Computed values

compound	space group	case	theory	remark	isotropic ²⁷Al hyperfine coupling a [MHz]	axial ²⁷Al hyperfine coupling b (A∥ = a + 2b) [MHz]
wurtzite aluminum nitride	-	Hf–vacancy defect pair (Hf<sub>Al</sub>–Va<sub>N</sub>), charge +1, spin 1/2, about Cs symmetry, nucleus: Al with 3 N at 1.86 to 1.89 Å, 2.98 Å from the atom with the most spin	DFT-HSE06	the isotropic part lacks core polarization	-29.4	-2.19
theta-alumina	C2/m	Hf–Si defect pair (Hf<sub>Al</sub>–Si<sub>Al</sub>), charge +1, spin 1/2, on the Al site with 4 O at a mean 1.77 Å and the Al site with 6 O at a mean 1.93 Å, about Cs symmetry, nucleus: Al with 6 O at 1.84 to 2.01 Å, 4.38 Å from the atom with the most spin	DD-PBE0 on HSE06 geometries	this charge is never the stable one; the isotropic part lacks core polarization	28.9	1.42
monoclinic zirconia	P2<sub>1</sub>/c	Al–Hf defect pair (Al<sub>Zr</sub>–Hf<sub>Zr</sub>), charge 0, spin 1/2, about C1 symmetry, nucleus: Al with 6 O at 1.85 to 2.11 Å, part of the defect, 2.11 Å from the atom with the most spin	r2SCAN on HSE06 geometries	a lower, rearranged state exists; the isotropic part lacks core polarization	-15.4	0.69
zircon (ZrSiO<sub>4</sub>)	-	Al–P defect pair (Al<sub>Si</sub>–P<sub>Si</sub>), charge +1, spin 1/2, about Cs symmetry, nucleus: Al with 4 O at 1.71 to 1.81 Å, part of the defect, 1.81 Å from the atom with the most spin	r2SCAN on HSE06 geometries	the isotropic part lacks core polarization	-22.9	1.11
ordered Hf<sub>0.5</sub>Zr<sub>0.5</sub>O<sub>2</sub>	Pc	Al–Y defect pair (Al<sub>Zr</sub>–Y<sub>Hf</sub>), polar orthorhombic phase, Hf and Zr in alternate (001) planes, charge -1, spin 1/2, about C1 symmetry, nucleus: Al with 6 O at 1.92 to 2.01 Å, part of the defect, 1.92 Å from the atom with the most spin	DFT-HSE06	this charge is never the stable one; the isotropic part lacks core polarization	-26.4	1.09